Relaxed structures from a DFT study of these cases:
- interstitial Cl in ZrSi2 (Cmcm)
- a neutral Si vacancy in ZrSi2 (Cmcm); the lowest of the inequivalent Si sites
- Cl trapped at a vacancy of Si in ZrSi2 (Cmcm); the lowest of the inequivalent Si sites
- a neutral Zr vacancy in ZrSi2 (Cmcm)
- Cl trapped at a vacancy of Zr in ZrSi2 (Cmcm)
- Cl migration by the interstitial mechanism in ZrSi2 (Cmcm); at rest Cl takes a site of Si and pushes that atom out

They can include metastable forms, forms that only their symmetry keeps from distorting, and reference structures, such as a clean host or a free molecule. Many lattices were held, and may come from another functional. Learned potentials proposed many of the starting structures, and made any amorphous part.

A supercell (1 Cl, 79 Si and 40 Zr atoms), relaxed in r2SCAN:
120
Lattice="-9.219 -7.4335 -7.3321 -9.219 -7.4335 7.3321 -9.219 7.4335 7.3321" pbc="T T T"
Si -11.058 -6.672 -4.585
Si -7.537 -3.721 -2.895
Si -11.054 -8.202 -2.753
Zr -12.906 -5.867 -2.752
Zr -9.236 -5.869 -2.756
Si -14.749 -3.724 -2.755
Si -11.084 -3.725 -2.76
Si -14.749 -8.199 -2.745
Si -14.749 -11.135 -0.917
Zr -16.597 -9.005 -0.917
Zr -12.901 -9.005 -0.917
Si -14.749 -6.664 -0.916
Si -11.063 -6.678 -0.916
Si -16.59 -3.716 -0.917
Si -12.909 -3.716 -0.916
Si -9.199 -3.723 -0.916
Cl -5.53 -3.686 -0.913
Zr -14.749 -1.577 -0.916
Zr -11.068 -1.584 -0.916
Zr -7.431 -1.604 -0.916
Zr -3.63 -1.604 -0.917
Zr -18.445 -13.294 0.905
Si -16.6 -11.155 0.903
Si -18.445 -8.202 0.919
Si -14.749 -8.2 0.911
Si -11.054 -8.202 0.919
Zr -16.593 -5.867 0.919
Zr -12.906 -5.867 0.919
Zr -9.236 -5.869 0.923
Si -18.415 -3.725 0.927
Si -14.749 -3.724 0.922
Si -11.084 -3.725 0.927
Si -16.589 -0.763 0.916
Si -12.91 -0.763 0.916
Si -9.226 -0.776 0.916
Si -5.53 -0.784 0.915
Si -1.835 -0.776 0.916
Si -7.537 -3.72 1.062
Si -18.47 -11.146 2.723
Zr -20.305 -9.009 2.741
Zr -16.603 -8.999 2.734
Zr -12.895 -8.999 2.734
Si -14.749 -6.674 2.749
Si -5.53 -3.691 2.733
Zr -14.749 -1.582 2.746
Si -16.59 0.778 2.747
Si -12.909 0.778 2.747
Si -9.222 0.761 2.747
Si -5.53 0.76 2.75
Si -14.749 -11.125 2.766
Si -18.441 -6.672 2.752
Si -11.058 -6.672 2.752
Si -20.247 -3.712 2.776
Si -16.588 -3.718 2.752
Si -12.911 -3.718 2.752
Si -9.251 -3.712 2.776
Zr -18.413 -1.576 2.758
Zr -11.086 -1.576 2.758
Zr -7.384 -1.565 2.765
Zr -3.676 -1.565 2.765
Si -12.744 3.712 4.437
Zr -14.75 1.608 4.538
Si -22.129 -8.196 4.583
Si -18.445 -8.209 4.583
Si -14.749 -8.218 4.584
Si -11.053 -8.209 4.583
Zr -20.273 -5.86 4.594
Zr -16.591 -5.876 4.586
Zr -12.908 -5.877 4.586
Zr -9.226 -5.86 4.594
Zr -23.968 -5.847 4.58
Si -22.118 -3.721 4.596
Si -18.412 -3.723 4.604
Si -14.749 -3.732 4.582
Si -11.087 -3.723 4.604
Si -7.381 -3.721 4.596
Si -9.226 -0.769 4.58
Si -16.577 -0.738 4.587
Si -12.922 -0.738 4.587
Zr -11.044 1.564 4.576
Zr -7.374 1.567 4.58
Si -9.196 3.708 4.572
Si -25.807 -6.67 6.416
Si -22.129 -6.67 6.415
Si -18.442 -6.679 6.416
Si -14.75 -6.694 6.415
Si -11.056 -6.679 6.415
Si -20.273 -3.707 6.416
Si -16.585 -3.72 6.416
Si -12.914 -3.72 6.416
Si -9.225 -3.707 6.415
Zr -18.424 -1.575 6.416
Zr -14.749 -1.585 6.416
Zr -11.075 -1.575 6.416
Si -16.571 0.795 6.416
Si -12.928 0.795 6.415
Si -9.217 0.755 6.416
Si -11.08 3.711 6.416
Zr -9.212 5.85 6.416
Zr -20.273 -5.861 8.237
Zr -16.591 -5.877 8.245
Zr -12.908 -5.877 8.245
Si -22.118 -3.721 8.235
Si -18.412 -3.723 8.227
Si -14.749 -3.732 8.249
Si -11.087 -3.723 8.227
Si -16.576 -0.738 8.244
Si -12.922 -0.738 8.244
Zr -23.968 -5.847 8.251
Zr -14.749 1.61 8.293
Zr -11.044 1.565 8.255
Si -12.742 3.713 8.394
Si -20.248 -3.713 10.055
Si -16.588 -3.718 10.079
Si -12.911 -3.718 10.079
Zr -18.413 -1.576 10.073
Zr -14.749 -1.582 10.085
Si -16.59 0.778 10.084
Si -12.909 0.778 10.084
Si -16.589 -0.762 11.915

A supercell (1 Cl, 80 Si and 39 Zr atoms), relaxed in r2SCAN:
120
Lattice="-9.219 -7.4335 -7.3321 -9.219 -7.4335 7.3321 -9.219 7.4335 7.3321" pbc="T T T"
Si -11.039 -6.589 -4.567
Si -14.744 -8.179 -2.761
Si -11.067 -8.179 -2.76
Si -7.404 -3.748 -2.773
Zr -12.906 -5.854 -2.745
Zr -9.231 -5.859 -2.743
Si -14.746 -3.719 -2.748
Si -11.066 -3.719 -2.748
Si -5.674 -3.766 -1.044
Si -14.744 -11.142 -0.916
Zr -16.581 -9.004 -0.924
Zr -12.906 -9.001 -0.903
Si -14.746 -6.67 -0.905
Si -11.065 -6.669 -0.905
Si -16.585 -3.719 -0.911
Si -12.906 -3.716 -0.905
Si -9.227 -3.719 -0.911
Zr -14.752 -1.578 -0.916
Zr -11.061 -1.578 -0.916
Zr -7.398 -1.577 -0.923
Cl -3.685 -2.2 0.149
Zr -18.409 -13.257 0.911
Si -16.587 -11.149 0.926
Si -18.418 -8.219 0.918
Si -14.748 -8.201 0.926
Si -11.064 -8.201 0.926
Zr -16.578 -5.87 0.925
Zr -12.906 -5.873 0.941
Zr -9.234 -5.87 0.925
Si -18.422 -3.72 0.909
Si -14.744 -3.732 0.924
Si -11.068 -3.732 0.924
Si -7.389 -3.72 0.909
Si -16.593 -0.756 0.914
Si -12.906 -0.775 0.913
Si -9.219 -0.756 0.914
Si -5.591 -0.612 0.938
Si -1.783 -0.61 0.938
Si -14.742 -11.159 2.749
Si -18.443 -11.135 2.742
Zr -20.281 -9.002 2.747
Si -18.431 -6.673 2.746
Si -16.593 -3.718 2.746
Si -9.219 -3.717 2.746
Zr -18.445 -1.569 2.737
Zr -14.758 -1.578 2.746
Zr -11.054 -1.578 2.746
Zr -7.368 -1.569 2.737
Zr -3.687 -1.539 2.743
Si -16.6 0.768 2.749
Si -12.906 0.761 2.74
Si -9.212 0.768 2.75
Zr -16.582 -9.009 2.764
Zr -12.906 -9.027 2.751
Si -14.756 -6.742 2.802
Si -11.056 -6.742 2.801
Si -20.235 -3.703 2.778
Si -12.906 -3.722 2.765
Si -5.576 -3.702 2.778
Si -5.554 0.844 2.765
Si -22.125 -8.206 4.583
Si -18.434 -8.196 4.582
Zr -23.967 -5.853 4.578
Zr -20.283 -5.853 4.578
Zr -16.602 -5.855 4.591
Zr -12.906 -5.86 4.579
Zr -9.21 -5.855 4.591
Si -22.125 -3.715 4.62
Si -18.416 -3.724 4.602
Si -14.756 -3.725 4.586
Si -11.056 -3.725 4.586
Si -7.396 -3.724 4.601
Si -16.608 -0.781 4.576
Si -12.906 -0.786 4.57
Si -9.205 -0.781 4.576
Zr -14.763 1.538 4.559
Zr -11.05 1.539 4.559
Zr -7.362 1.574 4.589
Si -9.189 3.686 4.559
Si -14.637 -8.326 4.673
Si -11.175 -8.326 4.673
Si -12.907 3.732 4.653
Si -10.918 3.667 6.288
Si -25.805 -6.663 6.409
Si -22.125 -6.673 6.412
Si -18.446 -6.663 6.41
Si -14.729 -6.711 6.398
Si -11.083 -6.71 6.398
Si -20.287 -3.708 6.417
Si -16.596 -3.698 6.414
Si -12.906 -3.705 6.408
Si -9.216 -3.698 6.414
Zr -18.45 -1.571 6.408
Zr -14.759 -1.57 6.407
Zr -11.053 -1.57 6.407
Si -16.612 0.756 6.408
Si -12.906 0.76 6.392
Si -9.2 0.756 6.408
Zr -9.195 5.857 6.409
Zr -23.971 -5.862 8.24
Zr -20.28 -5.862 8.24
Zr -16.622 -5.823 8.243
Si -14.755 -3.711 8.245
Si -11.057 -3.711 8.245
Si -12.906 -0.776 8.234
Zr -14.779 1.559 8.225
Zr -11.033 1.558 8.225
Zr -12.906 -5.83 8.27
Si -22.125 -3.73 8.259
Si -18.444 -3.715 8.259
Si -16.613 -0.785 8.251
Si -12.906 3.4 8.599
Si -20.289 -3.726 10.081
Si -16.588 -3.701 10.074
Si -12.906 -3.699 10.078
Zr -18.449 -1.575 10.097
Zr -14.75 -1.569 10.079
Si -12.906 0.748 10.067
Si -16.6 0.761 10.078
Si -16.597 -0.762 11.914

A supercell (1 Cl, 80 Si and 39 Zr atoms), relaxed in r2SCAN:
120
Lattice="-9.219 -7.4335 -7.3321 -9.219 -7.4335 7.3321 -9.219 7.4335 7.3321" pbc="T T T"
Si -11.044 -6.587 -4.545
Si -14.752 -8.2 -2.741
Si -11.059 -8.162 -2.74
Zr -12.921 -5.853 -2.742
Zr -9.216 -5.841 -2.732
Si -14.756 -3.725 -2.744
Si -11.07 -3.715 -2.743
Si -7.38 -3.723 -2.737
Si -14.765 -11.148 -0.913
Zr -16.597 -8.995 -0.913
Zr -12.909 -9.007 -0.913
Si -14.76 -6.669 -0.912
Si -11.069 -6.641 -0.913
Si -16.558 -3.715 -0.913
Si -12.905 -3.704 -0.913
Si -9.208 -3.698 -0.913
Si -5.488 -3.696 -0.913
Zr -14.763 -1.572 -0.913
Zr -11.06 -1.572 -0.913
Zr -7.351 -1.576 -0.913
Zr -18.431 -13.242 0.926
Si -16.614 -11.147 0.914
Si -18.438 -8.218 0.931
Si -14.752 -8.2 0.916
Si -11.059 -8.163 0.914
Zr -16.595 -5.866 0.927
Zr -12.921 -5.853 0.917
Zr -9.216 -5.841 0.907
Si -14.756 -3.725 0.919
Si -11.07 -3.715 0.918
Si -7.379 -3.723 0.911
Si -5.389 -0.894 0.865
Si -16.629 -0.771 0.915
Si -12.919 -0.781 0.916
Si -9.204 -0.774 0.914
Si -18.413 -3.731 0.98
Si -1.887 -0.611 0.962
Si -14.783 -11.168 2.708
Zr -12.9 -9.012 2.706
Si -11.044 -6.588 2.72
Si -9.211 -3.691 2.743
Zr -18.47 -1.575 2.747
Zr -14.774 -1.58 2.742
Zr -11.069 -1.569 2.745
Zr -7.361 -1.564 2.739
Si -5.537 0.698 2.719
Si -12.944 0.767 2.736
Si -9.217 0.761 2.741
Si -18.43 -11.125 2.764
Zr -20.288 -9.002 2.762
Zr -16.58 -8.998 2.768
Si -18.436 -6.672 2.765
Si -14.756 -6.735 2.788
Si -20.29 -3.72 2.762
Si -16.578 -3.721 2.78
Si -12.915 -3.705 2.762
Si -5.564 -3.735 2.799
Zr -3.681 -1.579 2.801
Si -16.615 0.762 2.751
Si -13.048 3.667 4.428
Si -11.107 -8.046 4.546
Zr -11.087 1.534 4.542
Si -9.194 3.702 4.527
Si -14.608 -8.328 4.642
Si -22.138 -8.214 4.591
Si -18.423 -8.208 4.593
Zr -24 -5.872 4.606
Zr -20.285 -5.876 4.598
Zr -16.587 -5.871 4.6
Zr -12.907 -5.843 4.571
Zr -9.212 -5.808 4.581
Si -22.137 -3.742 4.602
Si -18.442 -3.739 4.587
Si -14.753 -3.725 4.593
Si -11.067 -3.703 4.579
Si -7.395 -3.714 4.593
Si -16.616 -0.779 4.577
Si -12.928 -0.775 4.576
Si -9.218 -0.785 4.575
Zr -14.78 1.551 4.58
Zr -7.376 1.567 4.58
Si -14.697 -6.779 6.419
Si -25.845 -6.688 6.419
Si -22.139 -6.68 6.419
Si -18.434 -6.668 6.419
Si -11.058 -6.616 6.419
Si -20.288 -3.719 6.419
Si -16.601 -3.718 6.419
Si -12.913 -3.704 6.419
Si -9.223 -3.684 6.419
Zr -18.449 -1.58 6.419
Zr -14.769 -1.577 6.419
Zr -11.074 -1.563 6.419
Si -16.609 0.744 6.419
Si -9.233 0.744 6.419
Si -12.935 0.752 6.419
Si -10.663 3.334 6.419
Cl -11.842 5.134 6.421
Zr -9.254 5.849 6.419
Zr -24 -5.872 8.233
Zr -20.285 -5.876 8.241
Zr -16.587 -5.871 8.238
Si -22.137 -3.742 8.237
Si -14.753 -3.725 8.246
Zr -12.907 -5.843 8.268
Si -18.442 -3.739 8.251
Si -11.067 -3.703 8.26
Si -16.616 -0.779 8.262
Si -12.928 -0.774 8.262
Zr -11.088 1.535 8.296
Zr -14.781 1.551 8.258
Si -13.048 3.666 8.412
Si -20.289 -3.72 10.077
Si -16.578 -3.721 10.058
Si -12.915 -3.705 10.076
Zr -18.47 -1.575 10.092
Zr -14.774 -1.58 10.097
Si -16.615 0.762 10.088
Si -12.944 0.768 10.103
Si -16.629 -0.771 11.923

A supercell (1 Cl, 80 Si and 39 Zr atoms), relaxed in r2SCAN:
120
Lattice="-9.219 -7.4335 -7.3321 -9.219 -7.4335 7.3321 -9.219 7.4335 7.3321" pbc="T T T"
Si -11.068 -6.69 -4.606
Si -14.74 -8.189 -2.759
Si -11.073 -8.189 -2.759
Zr -12.906 -5.86 -2.758
Zr -9.227 -5.856 -2.751
Si -14.749 -3.722 -2.753
Si -11.064 -3.722 -2.753
Si -7.351 -3.71 -2.742
Si -14.753 -11.148 -0.926
Zr -16.588 -9.001 -0.931
Zr -12.906 -9.017 -0.92
Si -14.742 -6.668 -0.918
Si -11.071 -6.668 -0.917
Si -16.584 -3.717 -0.909
Si -12.907 -3.715 -0.911
Si -9.229 -3.716 -0.909
Zr -14.761 -1.574 -0.913
Zr -11.051 -1.574 -0.913
Zr -7.406 -1.561 -0.917
Si -5.671 -3.713 -0.779
Si -3.687 -2.109 -0.354
Si -5.457 -0.762 0.845
Si -1.917 -0.761 0.846
Zr -18.446 -13.273 0.906
Si -16.632 -11.15 0.889
Si -18.417 -8.213 0.918
Si -14.74 -8.203 0.918
Si -11.073 -8.203 0.919
Zr -16.567 -5.865 0.926
Zr -12.906 -5.859 0.927
Zr -9.246 -5.865 0.926
Si -18.41 -3.722 0.93
Si -14.746 -3.722 0.919
Si -11.067 -3.722 0.92
Si -7.403 -3.722 0.93
Si -16.605 -0.756 0.92
Si -12.907 -0.787 0.909
Si -9.208 -0.756 0.92
Si -14.913 -11.15 2.591
Si -18.45 -11.14 2.746
Zr -12.906 -9.063 2.718
Si -18.422 -6.671 2.745
Zr -18.452 -1.571 2.74
Zr -7.361 -1.571 2.74
Zr -3.687 -1.615 2.718
Si -12.907 0.739 2.737
Si -5.526 0.743 2.726
Zr -20.274 -9 2.75
Zr -16.586 -8.995 2.761
Si -14.743 -6.737 2.785
Si -11.07 -6.737 2.785
Si -20.247 -3.733 2.793
Si -16.579 -3.71 2.765
Si -12.907 -3.701 2.752
Si -9.234 -3.71 2.765
Si -5.566 -3.733 2.793
Zr -14.755 -1.562 2.751
Zr -11.058 -1.561 2.751
Si -16.602 0.777 2.756
Si -9.211 0.777 2.757
Cl -12.906 3.527 4.463
Si -22.125 -8.22 4.59
Si -18.43 -8.188 4.583
Zr -23.975 -5.871 4.592
Zr -20.276 -5.871 4.592
Zr -16.596 -5.846 4.586
Zr -12.906 -5.828 4.568
Zr -9.217 -5.846 4.586
Si -22.125 -3.743 4.601
Si -18.424 -3.724 4.587
Si -14.751 -3.708 4.58
Si -11.062 -3.708 4.58
Si -7.389 -3.724 4.587
Si -16.617 -0.773 4.576
Si -12.907 -0.761 4.581
Si -9.196 -0.773 4.576
Zr -14.789 1.598 4.581
Zr -11.024 1.598 4.581
Zr -7.367 1.577 4.581
Si -9.243 3.723 4.59
Si -14.611 -8.252 4.668
Si -11.201 -8.252 4.668
Si -25.822 -6.665 6.419
Si -22.125 -6.681 6.415
Si -18.429 -6.665 6.419
Si -14.728 -6.67 6.401
Si -11.085 -6.67 6.401
Si -20.279 -3.715 6.406
Si -16.578 -3.701 6.396
Si -12.907 -3.687 6.414
Si -9.235 -3.701 6.396
Zr -18.443 -1.567 6.401
Zr -14.757 -1.552 6.411
Zr -11.056 -1.552 6.411
Si -16.609 0.77 6.41
Si -12.907 0.758 6.422
Si -9.204 0.77 6.41
Zr -9.188 5.872 6.415
Si -10.922 3.72 6.553
Zr -23.979 -5.873 8.237
Zr -20.272 -5.873 8.237
Zr -16.586 -5.84 8.239
Si -18.4 -3.717 8.221
Si -14.755 -3.706 8.248
Si -11.057 -3.706 8.248
Si -16.615 -0.779 8.25
Zr -12.906 -5.81 8.267
Si -22.125 -3.749 8.253
Si -12.906 -0.789 8.253
Zr -14.774 1.538 8.266
Zr -11.039 1.537 8.265
Si -12.906 3.522 8.454
Si -20.119 -3.717 9.923
Si -16.582 -3.707 10.078
Si -12.907 -3.704 10.071
Zr -18.446 -1.561 10.094
Zr -14.758 -1.567 10.082
Si -12.906 0.741 10.092
Si -16.61 0.762 10.078
Si -16.602 -0.754 11.915
